First-principles data

the decomposition of adsorbed SiHF to adsorbed SiF and adsorbed H on the silicon-terminated (10-11) face of hexagonal MoSi2 was studied in optB88-vdW//rev-vdW-DF2 (remark: the same calculation in rev-vdW-DF2 missed its lab check; an earlier saddle may be higher; no saddle was found on the path), where its E_a along the proposed path (from the adsorbed reactant) equals 0.22 eV.
the reaction MoO((CH3)3CN)* → MoO* + (CH3)3CN* on Mo(110) was studied in rev-vdW-DF2 (remark: this method missed its lab check; a ligand is bound by another atom than usual; no saddle, and the path may rise further), where its E_a along the proposed path (from the adsorbed reactant) equals 0.39 eV.